Calculated properties

Compound; Space group; Functional; Result
La4IrTe2Se; P2/m; r2SCAN+rVV10; "interband ε2 (3 eV) 9.3; interband ε2 (5 eV) 10"
Mn₂RhTi₃; P4/mmm; r²SCAN; "permittivity at 633 nm (ε1) 5.2; permittivity at 633 nm (ε2) 26"
Ce₄S₈Tl; C2/m; r2SCAN+rVV10; "mean Bader charge (Tl) 0.66 e; mean Bader charge (Ce) 1.96 e; mean Bader charge (S) -1.06 e"
Cd₂GaO₄Rb; I-42m; r²SCAN; "mean Bader charge (Rb) 0.81 e; mean Bader charge (Cd) 1.23 e; mean Bader charge (Ga) 1.88 e; mean Bader charge (O) -1.28 e"